First-principles data

| compound | symmetry | method | lowest Γ-point phonon frequency excluding acoustic modes (imaginary reported as negative) [cm-1] |
|---|---|---|---|
| HfPdSi | P-62m, #189 | PET-OMat-S (machine-learned potential) | 85.65 |
| Pd6Zn2B | Fm-3m | PET-MAD-S 1.6 (machine-learned potential) | 24.94 |
| Ba3Ga2Si4 | C2/m, #12 | GGA-PBEsol | 36.21 |
| Ag4BaZn4 | I4/m, #87 | GGA-PBEsol | 25.18 |
| Al2As2GaP | Immm, #71 | PET-OMAD-S (machine-learned potential) | 72.98 |
| La2AgSi2 | C2/m | PET-OMAD-S (machine-learned potential) | 52.41 |
| CuNi8 | I4/mmm, #139 | PET-OMat-S (machine-learned potential) | 172.5 |
| Ni2PdPt | R-3m, #166 | GGA-PBEsol | 67.11 |
| Mo5Nb4W | P4/mmm, #123 | SevenNet-0 (machine-learned potential) | 37.10 |
| Ga2Mg3Pd3 | Cmcm, #63 | MACE-MPA-0 (machine-learned potential) | 13.13 |
| IrPTe | Pca21 | PET-OMAD-S (machine-learned potential) | 104.4 |
| CoMg4 | C2/c, #15 | MACE-MPA-0 (machine-learned potential) | -37.36 |